With GGA-PBEsol, we obtain for cubic AuSnSb in #216 a V/N of 25.4 Å^3/atom.